DFT (r2SCAN) predicts that the 12 O atoms (those within 4 Å of the defect) at interstitial H (charge -1; as H on metal; nearest metals Zn at 1.7 Å, Zn at 1.9 Å, In at 2.2 Å, Ga at 2.7 Å and Ga at 3.1 Å) in InGaZnO₄ (amorphous, quench rate = 3 K/ps) (remark: not checked against measurements; a learned potential made the glass; usually not the lowest form at this charge; includes a lasting rearrangement of the glass; without the cell's charged background, about 0.2 eV higher per unit of positive charge) has an average initial-state O 1s core-level binding energy shift relative to the same atoms in the defect-free structure of -0.02 eV.